compound & system & method & remark & C_Q (e²qQ/h) of ¹⁷O [MHz] & quadrupolar asymmetry \\
\hline
InGaZnO$_4$ with an amorphous structure & O atom (bonded to 2 Ga and 1 Zn; 3.67 Å from the defect) at interstitial H (charge -1; as a hydroxyl; nearest metals Ga at 2.2 Å, Zn at 2.3 Å, Ga at 2.7 Å, Ga at 2.7 Å and In at 3.0 Å) & r²SCAN & such values missed their lab check; a learned potential made the glass; metals trap two of the electrons, and in HSE06 such forms are almost never as stable as charge +1 & 4.25 & 0.62 \\